First-principles data

Compound; Space group; System; Method; Remark; Result
VW2GeSi5; I4mm; (110) surface, 6.8 Å film; r2SCAN+SOC; doubtful: it includes the strain energy of another functional's geometry; γ_surf 2.23 J m⁻²
Cd3PCl3; #6; Zn dopant on a Cd site (ZnCd) (site 2 of 3), 1 in 12; MS0; doubtful: it includes the strain energy of another functional's geometry; substitutional energy -0.11 eV
PdNiCo3Fe5; #8; -; MACE-MPA-0 (machine-learned potential); -; V/N 12.2 A^3/atom
RuW2HfO8(010) surface; #35; 6.9 Å film; PBEsol+DMFT; -; "largest long-lived d-shell local moment in the paramagnetic state 0.832 μ_B; largest equal-time local magnetic moment of any d shell 1.567 μ_B; quasiparticle mass enhancement 2.031"
AgIn4; I4/mmm; (110) surface, 7.0 Å film; DFT (PBEsol); -; γ_surf 0.51 J m⁻²
AlB2-type HfB2; P6/mmm; Fe substituting for Hf, 1 in 8; DFT (LDA); doubtful; substitutional energy 4.35 eV
AcBr2I; Cmcm; (110) surface, 8.9 Å film; HISS; -; ionization potential 6.96 eV
YCu3Ga2; P63/mmc; (10-10) surface, 10.6 Å film; hybrid DFT (HSE06); -; density of electronic states g(E) within roughly 0.2 eV on either side of the Fermi level 0.323 states/eV per atom
IrLaSbO(101) surface; #129; 7.6 Å film; DFT (PBEsol); -; γ_surf 1.06 J m⁻²
Bi2Si3O9; P63/m; Re substituting for Si, 1 in 6; hybrid DFT (HSE06); -; "c-axis lattice parameter 9.800 Å; average of the 4 shortest interatomic distances from the doping site 1.910 Å; ΔV_atom/V_atom 0.830 %"
ZrSe2 (zirconium(IV) selenide); #29; S dopant on a Se site (SSe) (4-fold site), 1 in 16; DFT (PBEsol); -; substitutional energy -0.39 eV
Sn3NiPt2La3(10-10) surface; #189; 6.6 Å film; hybrid DFT (HSE06); -; density of electronic states g(E) within roughly 0.2 eV on either side of the Fermi level 0.624 states/eV per atom
KNbO3 (potassium metaniobate); #6; Hf dopant on a K site (HfK), 1 in 6; SevenNet-0 (machine-learned potential); -; substitutional energy -0.63 eV
Li4Ba4Bi3Sb; I4mm; -; DFT (r2SCAN); -; V/N 32.3 A^3/atom
Y5SbBi4; I4/m; (110) surface, 13.9 Å film; WC; -; E_vac − EF 4.01 eV
ordered YSc1.5In0.5N3; #6; Ga dopant on a Sc site (GaSc) (site 1 of 3), 1 in 6; optB88-vdW; -; "calculated largest gap near EF 0.900 eV; calculated energy of the lowest unoccupied state relative to the highest occupied state 0.900 eV"